First-principles data

hexagonal InCd2N (space group P6_3/mmc, hexagonal) by PET-MAD-S 1.6 (machine-learned potential) -> energy of formation 0.31 eV per atom